Computed values

Crystal; Space group; Case; Method; Remark; Result
InAl₂NP₂; Imm2, orthorhombic; ε_biax = +1.5% in the (001) plane; r2SCAN meta-GGA; -; calculated Eg^dir 1.343 eV
MgCdZn₃S₅; R3m, rhombohedral; -; GW (G0W0 from PBE); -; calculated electronic band gap 2.80 eV
LuPd₂Ag; P4/mmm, tetragonal; -; PET-OMat-S (machine-learned potential); without LO-TO splitting; highest phonon wavenumber at q = 0 (without LO–TO splitting) 166 cm⁻¹
PbSi₆C; P4̄2m, tetragonal; -; vdW-DF2; doubtful: it includes the strain energy of another functional's geometry; enthalpy of formation 0.49 eV per atom
CdThF₆; Fm3̄m, cubic; -; r2SCAN+D3(BJ); -; enthalpy of formation -3.58 eV per atom
Sn₂PbSiO₈; Imm2, orthorhombic; -; r2SCAN meta-GGA; -; enthalpy of formation -1.78 eV per atom
BeHg₃TeS₃; R3m, rhombohedral; uniaxial [11̄00] strain of -2.4%, laterally clamped; HSE06 hybrid DFT; without LO-TO splitting; highest phonon wavenumber at q = 0 (without LO–TO splitting) 520 cm⁻¹
ordered CdS₀.₂Se₀.₈; I4̄, tetragonal; -; PET-OMAD-S (machine-learned potential); -; enthalpy of formation -0.58 eV per atom
MnB₄; Pnnm, orthorhombic; -; HSE06 hybrid DFT; -; lowest Γ-point phonon frequency excluding acoustic modes (imaginary reported as negative) 309.0 cm⁻¹
Ba₂Cd₂Cu₄ZnHg; C222, orthorhombic; -; DFT (PBEsol); -; "density of states N(E) averaged over approximately EF ± 0.4 eV 0.515 states/eV per atom; Hill shear modulus 17.07 GPa; Hill Young's modulus EH 46.50 GPa; maximum phonon frequency at Γ (simulation cell) 175.3 cm⁻¹; ΔH_mix relative to BaCdCu₂Zn (I4̄m2) and BaCdCu₂Hg (I4̄m2) -1.314 meV/atom; Poisson's ratio νH in the Hill approximation 0.362"
half-Heusler LaPtBi; F-43m; -; r2SCAN meta-GGA; -; volume per atom 27.8 Å3/atom
InGa₅B₂Sb₈; R3m, rhombohedral; uniaxial [112̄0] strain of -1%; r2SCAN meta-GGA; -; volume per atom 26.7 Å3/atom
MnPd₃O₆; Cmmm, orthorhombic; -; DFT (PBEsol); -; enthalpy of formation -0.75 eV per atom
NaAlS2; R-3m; -; r2SCAN meta-GGA; -; "lowest Γ-point phonon frequency excluding acoustic modes (imaginary reported as negative) -109.2 cm⁻¹; ε∞ (isotropic average) 4.858; zero-frequency electronic refractive index (directional average) 2.204"
MoPt2-type VPt2; Immm; -0.75% biaxial strain in the (010) plane; r2SCAN+SOC; -; "density of states N(E) averaged over approximately EF ± 0.2 eV 0.654 states/eV per atom; ⟨vF⟩ 4.750 10⁵ m/s; E_strain 1.761 meV/atom; ⟨σ∥⟩ (tension positive) -2.538 GPa"
NaGeNO; Pmmn, orthorhombic; -; mTASK; -; reciprocal of the direction-averaged inverse hole effective mass 0.687 m₀
MgHg2S3; Cc; +2.4% uniaxial strain along [010]; HSE06 hybrid DFT; -; "cell length a 7.054 Å; unit-cell edge length b 12.65 Å; lattice parameter c 7.077 Å; mass per unit volume 5.787 g/cm3; average nearest-neighbor distance 2.495 Å; smallest first-neighbour distance of mercury 2.564 Å"
SrPdIn; C2/m, monoclinic; -; r2SCAN+SOC; -; volume per atom 25.8 Å3/atom
Sn₄N₄At₃Br; Fmm2, orthorhombic; -; optB86b-vdW; doubtful: the gap is so narrow that the bands may be crossed or inverted; calculated electronic band gap 0.03 eV
Nb₂CuCS₂; P3m1, trigonal; ε_biax = -0.5% in the (112̄0) plane; DFT-LDA; -; density of states N(E) averaged over approximately EF ± 0.2 eV 0.276 states/eV per atom
Mg₃Ga₂O₆; R3m, rhombohedral; -; GW (G0W0 from HSE06); -; calculated Eg^dir 5.192 eV
YHBrI; P63mc; -; HSE06+D3; -; calculated Eg^dir 4.289 eV
BiSbAlS₄I; Cm, monoclinic; -; rVV10; -; calculated Eg^dir 1.293 eV
MgBeZn2Te4; P3m1; -; r2SCAN meta-GGA; -; "lowest Γ-point phonon frequency excluding acoustic modes (imaginary reported as negative) 33.91 cm⁻¹; ε∞ (isotropic average) 6.721; zero-frequency electronic refractive index (directional average) 2.592; birefringence (ne − no) 0.004"